PBE gives ordered Na₀.₂₅Li₀.₇₅I in Pm-3m, no. 221 (remark: doubtful: it includes the strain energy of another functional's geometry) a NaI–LiI mixing energy (Fm-3m endmembers as reference) of 20.30 meV atom⁻¹.